| Crystal | Symmetry | Case | Method | MLIP ordering energy (MLIP-relaxed cells, no DFT relaxation) [meV per atom] |
|---|---|---|---|---|
| orthorhombic RhRuAs2 | Pmn2_1 | pair: Rh Ru | a learned potential, in random cells that it relaxed and DFT didn't | -4 |